Computed values

When a Si atom (in H7NSi3; bonded to 2 H and N, and to O of the surface; one of 2 alike) of reacted trisilylamine (split into H8NSi3 (on Hf and O) and H (on Hf)) on bare (001) surface of monoclinic HfO2 (surface concentration Γ = 0.95 nm⁻²) is calculated with HSE06 ΔSCF on r²SCAN+rVV10 geometries (remark: its lab check passed, but had no case like this; the surface is metastable, as it has a lower form; other products may be lower), the Si 2p3/2 BE (vs. E_vac of the adsorbate-free surface, one-point calibration to experiment) is 107.02 eV.
When the Cl-Ti pair (Cl_C–Ti_Si) in 4H-silicon carbide in P63mc (4H polytype, charge 0, spin 1/2, on the quasi-cubic site of C and the quasi-cubic site of Si, about Cs symmetry, nucleus: Ti with 4 C at 1.96 to 2.39 Å, 1 Cl at 2.41 Å and 1 Si at 2.64 Å, part of the defect and with the most spin) is calculated with HSE06 (remark: transition-metal guests' couplings missed their lab check; the ground state is unsure; much of the isotropic part may be the PAW potential's error; the orbital term is left out, and may be large), the ⁴⁷Ti principal hyperfine coupling constant (smallest in magnitude) is 23.6 MHz, the ⁴⁷Ti principal hyperfine coupling constant (intermediate in magnitude) is 23.9 MHz, the ⁴⁷Ti hyperfine matrix eigenvalue with the largest absolute value is 60.9 MHz and the a_iso^core(⁴⁷Ti) is 44.6 MHz.
When an O atom (bonded to 4 Zn; 3.40 Å from the defect) at an O vacancy with one H 3.8 Å away (charge -1; as H on metal; the missing O was bonded to 2 Ga and 1 Zn; the metals nearest to the vacant site are Zn at 1.7 Å, Ga at 1.8 Å, Zn at 2.1 Å, Zn at 2.4 Å and Zn at 2.8 Å) in a-GaZnO (Ga:Zn = 1:2) is calculated with r2SCAN (remark: not checked against measurements; a learned potential made the glass; metals trap two of the electrons, and in HSE06 such forms are almost never as stable as charge +1; without the cell's charged background, about 0.2 eV higher per unit of positive charge; with the core hole its sign may differ), the O 1s binding energy shift in the initial-state approximation, relative to the O mean in the pristine film is 0.17 eV and the defect-induced initial-state shift in the O 1s binding energy of the same atom is -0.04 eV.
When CH2OH adsorbed on (211)-oriented rhodium after prior adsorption of 1.7 C₅H₅ groups per nm² (in-plane cell area 1.78 nm²) is calculated with rev-vdW-DF2 (remark: the search may have missed a lower arrangement of the layer), the net Bader charge of the adsorbate is -0.12 e, the Δφ on adsorption is -0.05 eV and the highest unscaled harmonic adsorbate frequency ω_max is 3278 1/cm.
We ran DD-PBE0 on HSE06 geometries on Co on Ti's site in tetragonal SrTiO3 in I4/mcm (charge -2, spin 3/2, about Ci symmetry, nucleus: Co with 6 O at 2.05 Å, part of the defect and with the most spin) (remark: transition-metal guests' couplings missed their lab check; some of the distortion may be the host's own; the orbital term is left out, and may be large) and found that its ⁵⁹Co Fermi contact coupling constant is -164 MHz and its ⁵⁹Co anisotropic HFCC T (A∥ = a_iso + 2T) is 32.0 MHz.
We ran G0W0@ωB97X-D3(BJ)//ωB97X-D3(BJ) on gaseous BCl(NH2) (name: amidochloroboron) (remark: not checked against measurements) and found that its electron binding energy of occupied level 1, numbered downward from the highest with degenerate levels taken together is 8.5 eV, its electron binding energy of occupied level 2, numbered downward from the highest with degenerate levels taken together is 11.3 eV, its electron binding energy of occupied level 3, numbered downward from the highest with degenerate levels taken together is 12.1 eV, its electron binding energy of occupied level 4, numbered downward from the highest with degenerate levels taken together is 12.5 eV, its electron binding energy of occupied level 5, numbered downward from the highest with degenerate levels taken together is 13.0 eV and its electron binding energy of occupied level 6, numbered downward from the highest with degenerate levels taken together is 14.7 eV.
We ran PBEsol on HSE06 geometries on Ca on Al's site next to Hf on Al's site in α-Al2O3 in R-3c (charge +2, spin 1, about C1 symmetry, nucleus: Ca with 6 O at 2.06 to 2.38 Å, part of the defect, 4.13 Å from the atom with the most spin) (remark: the isotropic part lacks core polarization) and found that its isotropic hyperfine coupling constant a_iso of ⁴³Ca is -7.70 MHz and its anisotropic ⁴³Ca hyperfine constant b (A∥ = a + 2b) is -1.66 MHz.
We ran rev-vdW-DF2 on the reaction Zr(CH3O)(MeCp)2(CH3)* → Zr(cyclo[C(CH2)CHCHCHCH])(CH3O)(MeCp)(CH3)* + H* on Si-terminated ZrSi2(021) (axes c < a < b) (remark: this method missed its lab check) and found that its activation energy from the adsorbed reactant is 1.41 eV and its ETS − E(gas-phase reactant) is -0.01 eV.
We ran r2SCAN on an O atom (bonded to 1 In, 2 Ga and 1 Zn; 3.55 Å from the defect) at interstitial H (charge -1; as H on metal; nearest metals Zn at 1.7 Å, Zn at 1.7 Å, Ga at 2.6 Å, Ga at 3.1 Å and In at 3.3 Å) in a-InGaZnO (In:Ga:Zn = 1:4:1) (remark: such values missed their lab check; a learned potential made the glass; usually not the lowest form at this charge) and found that its ¹⁷O quadrupole coupling constant (C_Q) is -3.23 MHz and its asymmetry parameter η of the electric field gradient tensor is 0.53.
We ran rev-vdW-DF2 on an ordered monolayer of the phosphonic acid C18H39O3P (R-PO(OH)2 → RPO3H* + H*, R = octadecyl, H* on a surface anion) on clean RuO2(110) surface (remark: this kind of calculation missed its lab check; r2SCAN+rVV10's magnetism here may be an artefact; at one density or more, not every molecule is bonded to the surface; at one density or more, protons moved, so the layer isn't quite the equation's product; at one density or more, without spin, though the layer may be magnetic; at one density or more, a proton has passed between the heads, so the equation gives their average form) and found that its grafting density giving the lowest per-molecule energy (of 2.55, 3.4 and 5.1) is 2.55 molecules/nm².
When a polar o-phase (Pca21) Hf0.5Zr0.5O2 (111) layer between two grounded Ir (111) contacts (6 cation planes thick, ordered alloy, fcc Ir strained to fit the film, abrupt single-domain model, polarization counted from cubic fluorite, with 1/2 N added for each outermost cation at its top interface, polarized away from the top interface) is calculated with r²SCAN+rVV10 (remark: not checked against measurements), the electric field in the film perpendicular to the interfaces (positive in the polarisation direction) is -3.4 MV/cm.
When one Be interstitial in FSG (SiOF) with 7% F (defect charge +2, EF at mid-gap, mean over cells (lowest-energy site in each)) is calculated with DD-PBE0 on r²SCAN geometries (remark: not checked against measurements; the glass is a bond-switching model), the solution energy relative to a free Be atom is -3.55 eV.
We ran PBEsol on the band of the bend of OH bonded to Si (mixed with the Si-O stretch of OH bonded to Si; motion of the slab's own bonds; one mode per cell) at the reacting site before the step O-H* + InMe3 → O-InMe2* + CH4 on α-cristobalite SiO2(101) with a single-silanol density of 4.9 nm⁻² (in-plane cell area of 1.6 nm²) (remark: not checked against measurements) and found that its surface-normal component of the infrared intensity per cell is 11 km/mol.
We ran rev-vdW-DF2 on atomic H on mixed-terminated (Co/Si) CoSi(100) pre-dosed with 15.4 H per nm² (in-plane cell area 1.17 nm²) and found that its net Bader charge of the adsorbate is -0.28 e, its Δφ on adsorption is 0.00 eV and its highest unscaled harmonic adsorbate frequency ω_max is 1190 1/cm.
We ran rev-vdW-DF2 on an ordered monolayer of the thiol C10H5F17S (R-SH → RS* + ½ H2, R = 1H,1H,2H,2H-perfluorodecyl) on bare Nb(110) substrate (3.26 molecules/nm², 1 per cell) (remark: this kind of calculation missed its lab check; such tilts were far too large) and found that its tilt angle of the tails relative to the surface normal is 38 deg.
We ran ωB97M-V/SMD//B3LYP-D4 on SiH3-SiH3 + F⁻ in water, Si-Si bond cleavage (cluster model of silicon) (with 2 extra explicit water molecules and 1 M etchant, via an associative route) (remark: this method missed its lab check; rough, as its top isn't a saddle) and found that its gas-phase electronic contribution to the activation free energy at 25 °C is -39.5 kJ mol⁻¹, its continuum solvation contribution to the Gibbs energy of activation at 25 °C is 70.8 kJ mol⁻¹, its ΔZPE term of the free-energy barrier ΔG‡ at 25 °C is 0.2 kJ mol⁻¹, its thermal enthalpy component of the free energy barrier at 25 °C is 3.0 kJ mol⁻¹ and its −TΔS contribution to ΔG‡ at 25 °C is 36.5 kJ mol⁻¹.
When interstitial H near the interface of HfO2 on Ge(001) (0.2 Å into the Ge from interface 1, the upper (001) face of Ge against HfO2, bonded to 1 O at charge +1, bonded to 1 O at charge -1) is calculated with HISS (remark: one site in one model; one charge is only metastable; its rebonding leaves an atom further out short of a bond; the H stays a proton, with its electrons on the stack's own atoms; the same calculation in HSE06 missed its lab check), the (0/-1) charge transition level above the Ge VBM is -0.57 eV.
When the In-Zn pair (In_Ga–Zn_Ga) in monoclinic gallium oxide (charge 0, spin 1/2, on the Ga site with 4 O at a mean 1.84 Å and the Ga site with 6 O at a mean 2.00 Å, about Cs symmetry, nucleus: Ga with 4 O at 1.83 to 1.87 Å, 4.44 Å from the atom with the most spin, mean of 2 alike) is calculated with HSE06 (remark: the isotropic part lacks core polarization), the Fermi contact term for ⁶⁹Ga is -3.32 MHz and the b(⁶⁹Ga) (axial hf term, A∥ = a + 2b) is 0.74 MHz.
We ran ωB97M-V/SMD//B3LYP-D4 on the breaking of the Sc-O bond by aqueous F⁻ in scandium silicate modeled as the cluster Sc(OH)2(H2O)-OSi(OH)3 (1 M etchant, 3 more waters treated explicitly, bond from the metal to the incoming group forms first) (remark: this method missed its lab check; the change with temperature is unreliable; the metal has fewer neighbors than in many solids, so may react far more easily than its film; the metal may hold too few waters; ωB97M-V's barriers on metals are below measured ones; forms with a further bridge, which can be much lower, were left out) and found that its free energy of activation ΔG_act (80 °C, max. rise from reactants or any prior minimum) is 48.9 kJ mol⁻¹ and its log10(k_Eyring/s⁻¹) per bond at 80 °C with 1 mol/L etchant is 5.6.
When a surface Ti atom (bonded to 5 N, and to O of the adsorbate; level with the adsorbate-free surface's top heavy atom) beside intact adsorbed WOCl4 on clean TiN(100) (surface concentration Γ = 0.86 nm⁻²) is calculated with PBEsol ΔSCF on r²SCAN+rVV10 geometries (remark: its lab check passed, but had no case like this), the Ti 2p3/2 BE shift from the substrate signal is 0.22 eV.
We ran optB88-vdW//rev-vdW-DF2 on N(CH3)3* on Al/Cu-terminated η2-CuAl(001), Miller indices in the b < c < a setting (remark: the same calculation in rev-vdW-DF2 missed its lab check) and found that its ΔE_ads (negative for stable adsorption) is -1.31 eV and its formation energy w.r.t. CH4(g) + NH3(g) + H2(g) is 1.30 eV.
When the reaction O-H* + TiCp(NMe2)3 → O-Ti(NMe2)3* + CpH (first ligand exchange) on hydroxylated anatase TiO2(001) surface with a terminal OH density of 4.7 nm⁻² (A = 1.28 nm² per surface cell) is calculated with transition-state theory on HSE06-D3(BJ)//r²SCAN+rVV10 (remark: r2SCAN+rVV10 missed its lab check on barriers; a barrierless path may exist; a lower path may exist; charge probably enters the slab's conduction band, so it's sensitive to the k-mesh and method), the log10 k (s⁻¹) for barrier crossing from the adsorbed state, 100 °C is 0.4, the log10 k (s⁻¹) for barrier crossing from the adsorbed state, 200 °C is 3.1, the log10 k (s⁻¹) for barrier crossing from the adsorbed state, 300 °C is 4.9 and the log10 k (s⁻¹) for barrier crossing from the adsorbed state, 400 °C is 6.1.
When interstitial H near the interface of pseudomorphic Al0.25Ga0.75As on GaAs(001) (5.7 Å into the GaAs from interface 1, bonded to 1 As + 1 Ga at charge +1, bonded to 1 Ga at charge -1) is calculated with HSE06 (remark: one site in one model), the total spin magnetisation in charge state +1 is 0.00 Bohr magnetons, the closest-neighbor bond length of the H atom, to As, charge state +1 is 1.527 Å and the q_IAO(H), charge state +1 is -0.05 e.
We ran r²SCAN molecular dynamics on the recoil ejection of H from the surface of H-terminated Si(110) with an additional 6.4 H per nm² (outermost H coordinated to 1 Si of the surface, kicked straight out along the normal, lateral cell area 1.25 nm², 0 K) (remark: this method missed its lab check on differences between elements' cohesive energies; from the kinematics of one elastic head-on hit from behind, so not a sputtering threshold) and found that its lowest helium ion kinetic energy that can impart the threshold recoil is 6.15 eV, its lowest neon ion kinetic energy that can impart the threshold recoil is 21.8 eV, its lowest argon ion kinetic energy that can impart the threshold recoil is 41.2 eV, its lowest krypton ion kinetic energy that can impart the threshold recoil is 84.1 eV, its lowest xenon ion kinetic energy that can impart the threshold recoil is 131 eV and its minimum electron kinetic energy needed to reach the recoil threshold is 1.81 keV.